Simulation summary

[LDA] HgGeS (P3m1) (remark: doubtful: it relaxed to a cell whose proportions differ from the given one's by over 8%): wavenumber of the lowest-lying optical phonon at the Brillouin zone centre (negative if imaginary) = 28.97 1/cm
[r²SCAN] Mg₂SSe (R3̄m), at 5 GPa: wavenumber of the lowest-lying optical phonon at the Brillouin zone centre (negative if imaginary) = 159.0 1/cm, Tr(κL)/3 at 300 K = 9.431 W/m-K, in-plane (⊥ c) lattice thermal conductivity at 300 K = 9.322 W/m-K, lattice thermal conductivity in the c direction at 300 K = 9.648 W/m-K, isotopically pure lattice thermal conductivity κ_pure at 300 K, averaged over x, y and z = 9.883 W/m-K
[HSE] Tl2BiOF5 (I4mm), on the lattice of Cs2BiOF5: wavenumber of the lowest-lying optical phonon at the Brillouin zone centre (negative if imaginary) = -50.19 1/cm
[HSE] La3BiS3 (C2/m): wavenumber of the lowest-lying optical phonon at the Brillouin zone centre (negative if imaginary) = 30.45 1/cm
[GGA-PBEsol] Li₂Ge (Cmcm): wavenumber of the lowest-lying optical phonon at the Brillouin zone centre (negative if imaginary) = 27.67 1/cm
[GGA-PBEsol] Mg₃RhCu₂ (P4/mmm): wavenumber of the lowest-lying optical phonon at the Brillouin zone centre (negative if imaginary) = 108.2 1/cm
[GGA-PBEsol] LaRu₂Si₂N (I4/mmm), -1.5% uniaxial strain parallel to [110]: wavenumber of the lowest-lying optical phonon at the Brillouin zone centre (negative if imaginary) = 83.88 1/cm
[HSE] HfIn₃N₄ (Pm3̄m), biaxially strained by +1.6% in the (110) plane: wavenumber of the lowest-lying optical phonon at the Brillouin zone centre (negative if imaginary) = 67.83 1/cm
[r²SCAN] Sr₂NCl (R3̄m): wavenumber of the lowest-lying optical phonon at the Brillouin zone centre (negative if imaginary) = 108.5 1/cm, Tr(κL)/3 at 300 K = 4.257 W/m-K, in-plane (⊥ c) lattice thermal conductivity at 300 K = 5.163 W/m-K, lattice thermal conductivity in the c direction at 300 K = 2.446 W/m-K, isotopically pure lattice thermal conductivity κ_pure at 300 K, averaged over x, y and z = 4.340 W/m-K
[GGA-PBEsol] B₄PAsSb₂ (R3m), +1% uniaxial strain parallel to [112̄0]: wavenumber of the lowest-lying optical phonon at the Brillouin zone centre (negative if imaginary) = 78.50 1/cm
[HSE03] Mn2PdGe (P4/mmm): wavenumber of the lowest-lying optical phonon at the Brillouin zone centre (negative if imaginary) = 98.01 1/cm
[r²SCAN] Pb₅SnS₅Se (P3m1), biaxially strained by +2.4% in the (0001) plane: wavenumber of the lowest-lying optical phonon at the Brillouin zone centre (negative if imaginary) = -63.74 1/cm